Calculated properties

compound  system  method  remark  result
binding of Br⁻ to [Pd(H$_{2}$O)$_{4}$]²⁺ in aqueous solution to form [PdBr(H$_{2}$O)$_{3}$]⁺ and H$_{2}$O  -  ωB97M-V/C-PCM//B3LYP-D4 with no outer waters  the same calculation in ωB97M-V/SMD missed its lab check  decadic logarithm of the complexation constant at 25 °C 16.6
formation of [Pd(C$_{2}$H$_{3}$N$_{3}$)$_{2}$(H$_{2}$O)$_{2}$]²⁺ from [Pd(C$_{2}$H$_{3}$N$_{3}$)(H$_{2}$O)$_{3}$]²⁺ and C$_{2}$H$_{3}$N$_{3}$ in aqueous solution with release of H$_{2}$O  ligand, in any protonation state: 1,2,4-triazole  r2SCAN-D4/SMD//B3LYP-D4 with 12 explicit outer waters  the same calculation in ωB97M-V/SMD missed its lab check; the method's mean absolute error on like measurements is 2.9 log units  decadic logarithm of the complexation constant at 25 °C 9.4
association equilibrium [Ce(C$_{6}$H$_{4}$O$_{2}$)$_{2}$(H$_{2}$O)$_{4}$]⁻ + C$_{6}$H$_{4}$O$_{2}$²⁻ ⇌ [Ce(C$_{6}$H$_{4}$O$_{2}$)$_{2}$(C$_{6}$H$_{5}$O$_{2}$)(OH)]³⁻ + 3 H$_{2}$O in water  ligand, in any protonation state: catecholate  PBE0-D3(BJ)/SMD//B3LYP-D4 with no outer waters  the same calculation in ωB97M-V/SMD missed its lab check; the method's mean absolute error on like measurements is 10.0 log units  decadic logarithm of the complexation constant at 25 °C 12.9
ligand substitution [Rh(H$_{2}$O)$_{6}$]³⁺ + C$_{5}$H$_{7}$O$_{2}$⁻ → [Rh(C$_{5}$H$_{7}$O$_{2}$)(H$_{2}$O)$_{4}$]²⁺ + 2 H$_{2}$O in water  ligand, in any protonation state: acetylacetonate  DLPNO-CCSD(T)/CBS//B3LYP-D4 plus ωB97M-V/SMD solvation with no outer waters  the same calculation in ωB97M-V/SMD missed its lab check; the method's mean absolute error on like measurements is 9.5 log units  decadic logarithm of the complexation constant at 25 °C 32.3
the aqueous equilibrium [Ru(H2O)6]³⁺ + C6H18N4 ⇌ [Ru(C6H18N4)(H2O)2]³⁺ + 4 H2O  ligand, in any protonation state: triethylenetetramine  ωB97M-V/SMD//B3LYP-D4 with no outer waters  this method missed its lab check; the method's mean absolute error on like measurements is 9.3 log units  decadic logarithm of the complexation constant at 25 °C 54.8; ΔG°_rxn(25 °C) -312.9 kJ/mol
the aqueous equilibrium [Ru(C2H8N2)2(H2O)2]³⁺ + C2H8N2 ⇌ [Ru(C2H8N2)3]³⁺ + 2 H2O  ligand, in any protonation state: ethylenediamine  ωB97M-V/SMD//B3LYP-D4 with no outer waters  this method missed its lab check; the method's mean absolute error on like measurements is 9.3 log units  decadic logarithm of the complexation constant at 25 °C 20.1; ΔG°_rxn(25 °C) -114.7 kJ/mol
aqueous-phase conversion of [Al(H$_{2}$O)$_{6}$]³⁺ to [Al(C$_{8}$H$_{4}$O$_{4}$)(H$_{2}$O)$_{4}$]⁺ by uptake of C$_{8}$H$_{4}$O$_{4}$²⁻ and loss of 2 H$_{2}$O  ligand, in any protonation state: phthalate  LC-ωPBE-D3(BJ)/SMD//B3LYP-D4 with no outer waters  the same calculation in ωB97M-V/SMD missed its lab check; the method's mean absolute error on like measurements is 10.4 log units  decadic logarithm of the complexation constant at 25 °C 22.0
reaction [RhCl₂(H₂O)₄]⁺ + Cl⁻ ⇌ [RhCl₃(H₂O)₃] + H₂O in aqueous solution  -  ωB97M-V/SMD//B3LYP-D4 with 12 explicit outer waters  this method missed its lab check; the method's mean absolute error on like measurements is 2.5 log units  decadic logarithm of the complexation constant at 25 °C 1.7; ΔG°_rxn(25 °C) -9.5 kJ/mol
binding equilibrium C$_{6}$H$_{5}$O$_{7}$³⁻ + [Ba(H$_{2}$O)$_{9}$]²⁺ ⇄ [Ba(C$_{6}$H$_{5}$O$_{7}$)(H$_{2}$O)$_{5}$]⁻ + 4 H$_{2}$O (aqueous)  ligand, in any protonation state: citrate  ωB97M-V/C-PCM//B3LYP-D4 with no outer waters  the same calculation in ωB97M-V/SMD missed its lab check  decadic logarithm of the complexation constant at 25 °C 17.2
reaction [VO(H$_{2}$O)$_{5}$]²⁺ + HPO$_{4}$²⁻ ⇌ [VO(HPO$_{4}$)(H$_{2}$O)$_{4}$] + H$_{2}$O in aqueous solution  ligand, in any protonation state: phosphate  PBE0-D3(BJ)/SMD//B3LYP-D4 with 12 explicit outer waters  the same calculation in ωB97M-V/SMD missed its lab check; the method's mean absolute error on like measurements is 3.3 log units; a structure keeps a stray imaginary mode  decadic logarithm of the complexation constant at 25 °C 8.1
[La(C$_{6}$H$_{4}$O$_{2}$)(H$_{2}$O)$_{7}$]⁺(aq) + C$_{6}$H$_{4}$O$_{2}$²⁻(aq) ⇌ [La(C$_{6}$H$_{4}$O$_{2}$)$_{2}$(H$_{2}$O)$_{5}$]⁻(aq) + 2 H$_{2}$O  ligand, in any protonation state: catecholate  LC-ωPBE-D3(BJ)/SMD//B3LYP-D4 with no outer waters  the same calculation in ωB97M-V/SMD missed its lab check; the method's mean absolute error on like measurements is 10.4 log units  decadic logarithm of the complexation constant at 25 °C 15.5
aqueous-phase ligand exchange equilibrium [Bi(C$_{2}$H$_{3}$N$_{3}$)(H$_{2}$O)$_{7}$]³⁺ + C$_{2}$H$_{3}$N$_{3}$ ⇄ [Bi(C$_{2}$H$_{3}$N$_{3}$)$_{2}$(H$_{2}$O)$_{6}$]³⁺ + H$_{2}$O  ligand, in any protonation state: 1,2,4-triazole  ωB97M-V/C-PCM//B3LYP-D4 with no outer waters  the same calculation in ωB97M-V/SMD missed its lab check  decadic logarithm of the complexation constant at 25 °C 4.4
the aqueous equilibrium [Ru(C2H3N3)(H2O)5]²⁺ + C2H3N3 ⇌ [Ru(C2H3N3)2(H2O)4]²⁺ + H2O  ligand, in any protonation state: 1,2,4-triazole  LC-ωPBE-D3(BJ)/SMD//B3LYP-D4 with no outer waters  the same calculation in ωB97M-V/SMD missed its lab check; the method's mean absolute error on like measurements is 10.4 log units  decadic logarithm of the complexation constant at 25 °C 7.5